DFT results

Task: estimate the optB88-vdW//r2SCAN+rVV10 result for the reaction C4H11OSi* + H2 → SiMe3(OMe) + H* at a full inhibitor layer of methoxytrimethylsilane (bound by SiMe3(OMe) → SiC4H11O* + ½ H2; 2.5 per nm²) on bare Ru(0001) (1.57 nm² cell) (remark: r2SCAN+rVV10 missed its lab check on layers' densities and losses; a barrierless path may exist; a higher saddle may lie on the way; some of the layer's molecules broke further as it was packed).
Answer: E$_{TS}$ relative to the separated reactants 0.28 eV and max ΔE‡ from a minimum on the path 1.00 eV

Q: What does r2SCAN+rVV10 give for the reaction [C8H18O3P]* + Mo(CO)6 → [C8H18O3P]Mo(CO)5* + CO at a full inhibitor layer of octylphosphonic acid (bound by OctPO3H2 + OH* → PC8H18O3* + H2O; 4.1 per nm²), less one molecule per cell, on amorphous SiO2 with 4.1 OH per nm² (1.45 nm² cell) (remark: not checked against measurements; an unconfirmed saddle; one patch of a glass that a learned potential made; the reference layer relaxed to a lower form; the slab has a lower form)?
A: The E$_{TS}$ relative to the separated reactants is 1.38 eV and the energy barrier with respect to the adsorbed state is 1.86 eV.

Q: What does optB88-vdW//r2SCAN+rVV10 give for the reaction Ru(tmm)(CO)3 → RuC6H6O2* + CO* (Ru(tmm)(CO)3 = tricarbonyl(trimethylenemethane)ruthenium) at a full inhibitor layer of (dimethylamino)trimethylsilane (bound by SiMe3(NMe2) → SiC3H9* + C2H6N*; 1.1 per nm²), less one molecule per cell, on Mo(110), with half a layer of O in threefold hollows (2×1) (1.82 nm² cell) (remark: not checked against measurements; from a constrained structure, not a true saddle)?
A: The E$_{TS}$ relative to the separated reactants is -0.64 eV and the shift of the transition-state energy by the inhibitor, inhibited less uninhibited surface, each at its best site is -0.23 eV.

Q: What does optB88-vdW//r2SCAN+rVV10 give for the reaction Hf(NMe2)4 → Hf(NMe2)3* + NMe2* (Hf(NMe2)4 = tetrakis(dimethylamido)hafnium) at a full inhibitor layer of 1-hexene (bound by BuCHCH2 → C6H11* + ½ H2; 3.4 per nm²) on bare tungsten(110) (A = 1.48 nm² per cell) (remark: not checked against measurements; from a constrained structure, not a true saddle)?
A: The E$_{TS}$ relative to the separated reactants is 2.74 eV, the energy barrier with respect to the adsorbed state is 3.88 eV and the shift of the transition-state energy by the inhibitor, inhibited less uninhibited surface, each at its best site is 5.70 eV.

Q: What does optB88-vdW//r2SCAN+rVV10 give for the reaction O-[C4H12NSi]* + MoCl5 → O-MoCl4* + [C4H12NSi]Cl at a full inhibitor layer of bis(dimethylamino)dimethylsilane (bound by SiMe2(NMe2)2 + H* → SiC4H12N* + C2H7N; 1.7 per nm²), less one molecule per cell, on amorphous HfO2 with 6.7 OH per nm² (1.19 nm² cell) (remark: not checked against measurements; one patch of a glass that a learned potential made)?
A: The E$_{TS}$ relative to the separated reactants is -0.21 eV, the energy change of reaction from isolated reactants to adsorbed products is -0.94 eV and the reaction energy to the fully separated products, referenced to the separated reactants is -0.63 eV.

Q: What does optB88-vdW//r2SCAN+rVV10 give for the reaction Ru(tmm)(CO)3 → C7H5O3Ru* + H* (by C-H scission, and then H2O leaves to the gas; Ru(tmm)(CO)3 = tricarbonyl(trimethylenemethane)ruthenium) at a full inhibitor layer of ethanol (bound by EtOH + OH* → C2H5O* + H2O; 5.7 per nm²), less one molecule per cell, on wurtzite CoO(0001) with 5.7 bridging OH per nm² (a model of native cobalt oxide) (A = 1.40 nm² per cell) (remark: not checked against measurements; from a constrained structure, not a true saddle; the inhibitors move aside, over an unknown barrier; this method nearly closes the oxide's gap)?
A: The E$_{TS}$ relative to the separated reactants is 1.61 eV, the energy barrier with respect to the adsorbed state is 2.10 eV and the shift of the transition-state energy by the inhibitor, inhibited less uninhibited surface, each at its best site is 1.41 eV.

Task: estimate the r2SCAN+rVV10 result for the reaction [C4H9O3P]H* + Hf(NMe2)4 → [C4H9O3P]Hf(NMe2)3* + HNMe2 (Hf(NMe2)4 = tetrakis(dimethylamido)hafnium) at a full inhibitor layer of butylphosphonic acid (bound by BuPO3H2 → PC4H10O3* + ½ H2; 5.4 per nm²), less one molecule per cell, on bare cobalt(0001) (A = 1.47 nm² per cell) (remark: not checked against measurements; an unconfirmed saddle).
Answer: E$_{TS}$ relative to the separated reactants 0.97 eV and energy barrier with respect to the adsorbed state 1.58 eV

Task: estimate the optB88-vdW//r2SCAN+rVV10 result for the reaction [C6H5N]H* + Ru(EtCp)2 → [C6H5N]Ru(EtCp)* + EtCpH (Ru(EtCp)2 = bis(ethylcyclopentadienyl)ruthenium) at a full inhibitor layer of aniline (bound by aniline → C6H6N* + H*; 2.7 per nm²), less one molecule per cell, on bare Pnma-NiSi(010) (b < a, c) (A = 1.13 nm² per cell) (remark: not checked against measurements; from a constrained structure, not a true saddle; the slab has a lower form).
Answer: E$_{TS}$ relative to the separated reactants 2.59 eV

Task: estimate the rev-vdW-DF2//r2SCAN+rVV10 result for the reaction Ru(EtCp)(NC4H4) → C11H12NRu* + H* (by C-H scission, on the surface's metal atoms; Ru(EtCp)(NC4H4) = (ethylcyclopentadienyl)(pyrrolyl)ruthenium) at a full inhibitor layer of butanethiol (bound by BuSH → C4H9S* + ½ H2; 5.6 per nm²), less one molecule per cell, on pristine TiN(100) (A = 1.78 nm² per cell) (remark: not checked against measurements; from a constrained structure, not a true saddle; the reference layer relaxed to a lower form).
Answer: E$_{TS}$ relative to the separated reactants 4.14 eV, energy barrier with respect to the adsorbed state 4.62 eV and shift of the transition-state energy by the inhibitor, inhibited less uninhibited surface, each at its best site 4.42 eV

Q: What does r2SCAN+rVV10 give for the reaction Ta(NMe2)5 → Ta(NMe2)4* + NMe2* (Ta(NMe2)5 = pentakis(dimethylamido)tantalum) at a full inhibitor layer of aniline (bound by aniline → C6H6N* + ½ H2; 3.9 per nm²), less one molecule per cell, on bare TaN(100), cubic phase, distorted (A = 1.54 nm² per cell) (remark: not checked against measurements; from a constrained structure, not a true saddle; its electronic state is in doubt; the ideal slab's distortion is peculiar to this cell)?
A: The E$_{TS}$ relative to the separated reactants is 1.17 eV, the energy barrier with respect to the adsorbed state is 2.27 eV and the shift of the transition-state energy by the inhibitor, inhibited less uninhibited surface, each at its best site is 3.90 eV.

Q: What does optB88-vdW//r2SCAN+rVV10 give for the reaction Ru(EtCp)2 → Ru(EtCp)* + EtCp* (Ru(EtCp)2 = bis(ethylcyclopentadienyl)ruthenium) at a full inhibitor layer of butyltrihydroxysilane (bound by Si(nBu)(OH)3 → SiC4H11O3* + ½ H2; 5.4 per nm²), less one molecule per cell, on bare Cu(111) (1.48 nm² cell) (remark: not checked against measurements; a surface atom is drawn up, over an unknown barrier; from a constrained structure, not a true saddle; the inhibitors move aside, over an unknown barrier; the reference layer relaxed to a lower form)?
A: The E$_{TS}$ relative to the separated reactants is 2.92 eV and the energy barrier with respect to the adsorbed state is 3.69 eV.

Q: What does optB88-vdW//r2SCAN+rVV10 give for the reaction MoO2(acac)2 → MoO2(acac)* + acac* (MoO2(acac)2 = bis(acetylacetonato)dioxomolybdenum) on hydroxylated monoclinic ZrO$_2$ ($\bar{1}$11) surface with a bridging OH density of 4.5 nm⁻² (A = 1.33 nm² per cell) (remark: r2SCAN+rVV10 missed its lab check on barriers; a lower path may exist; the saddle may be that of another motion)?
A: The E$_{TS}$ relative to the separated reactants is -1.20 eV.

Task: estimate the HSE06-D3(BJ)//r2SCAN+rVV10 result for the reaction O-H* + Ru(EtCp)2 → O-Ru(EtCp)* + EtCpH (Ru(EtCp)2 = bis(ethylcyclopentadienyl)ruthenium) at a full inhibitor layer of butanethiol (bound by BuSH + OH* → C4H9S* + H2O; 5.8 per nm²), less one molecule per cell, on hydroxylated hexagonal La2O3(0001), with 10.0 OH per nm² (1.20 nm² cell) (remark: not checked against measurements; from a constrained structure, not a true saddle; the slab has a lower form; the surface has many forms, and lower ones may exist).
Answer: E$_{TS}$ relative to the separated reactants 6.40 eV, energy barrier with respect to the adsorbed state 7.20 eV and shift of the transition-state energy by the inhibitor, inhibited less uninhibited surface, each at its best site 5.08 eV

Task: estimate the rev-vdW-DF2//r2SCAN+rVV10 result for the reaction Si-H* + Ru(PhEt)(Et-chd) → Si-Ru(PhEt)(Et-chd·H)* (Ru(PhEt)(Et-chd) = (1-ethyl-1,4-cyclohexadiene)(ethylbenzene)ruthenium) on hydrogen-terminated 4H-SiC(0001) surface with one H bonded to each topmost Si (A = 0.98 nm² per cell) (remark: r2SCAN+rVV10 missed its lab check on barriers; a lower path may exist; its electronic state is in doubt; on the hexagonally stacked one of this polytype's two terraces; the path was followed in a higher electronic state; the saddle may be that of another motion).
Answer: E$_{TS}$ relative to the separated reactants 2.34 eV

Q: What does ωB97M-V//r2SCAN+rVV10 give for the reaction HfCl4 → HfCl3* + Cl* at a full inhibitor layer of aniline (bound by aniline → aniline*; 0.9 per nm²) on amorphous Al2O3 with 7.2 F per nm² (1.11 nm² cell) (remark: not checked against measurements; one patch of a glass that a learned potential made; the slab has a lower form)?
A: The E$_{TS}$ relative to the separated reactants is -1.31 eV, the energy barrier with respect to the adsorbed state is 0.24 eV and the shift of the transition-state energy by the inhibitor, inhibited less uninhibited surface, each at its best site is 0.20 eV.

Task: estimate the optB88-vdW//r2SCAN+rVV10 result for the reaction MoOCl4 → MoOCl3* + Cl* on a-InGaZnO$_4$ (6.9 OH/nm²) (A = 1.16 nm² per cell) (remark: r2SCAN+rVV10 missed its lab check on barriers; a higher saddle may lie on the way; one patch of a glass that a learned potential made; other bonds change too; the slab has a lower form).
Answer: E$_{TS}$ relative to the separated reactants -2.12 eV